Formula & Symmetry & Theory & K$_0$ [GPa] & expt. \\
\hline
GaAs & P63/mmc & PET-OMAD-S (machine-learned potential) & 76 & GaAs (zincblende, F-43m): bulk modulus 74.8 GPa \\
Ta3AsP2 & P-6m2 & PET-OMat-S (machine-learned potential) & 188 & - \\
Au$_2$CaBaP$_2$ & P$\bar{3}$m1, #164 & PBEsol & 72 & - \\
Al$_4$In$_2$Ag$_3$Li$_3$Se$_{12}$ & I$\bar{4}$, #82 & MACE-MPA-0 (machine-learned potential) & 39 & - \\